Calculated properties

Sc2SnAs (space group R-3m); DFT-LDA; density of states within about 0.2 eV of the Fermi level: 0.368 states/eV per atom; mean Fermi velocity: 4.947 10⁵ m/s
monoclinic SbAlB2P4 (space group Pm), on the lattice of GaAlB2P4; HSE; density of states within about 0.2 eV of the Fermi level: 0.229 states/eV per atom
SbAlNP (space group P2221); DFT-LDA; density of states within about 0.2 eV of the Fermi level: 0.144 states/eV per atom
orthorhombic BaGa (space group Imma); N12; density of states within about 0.2 eV of the Fermi level: 0.745 states/eV per atom; mean Fermi velocity: 4.222 10⁵ m/s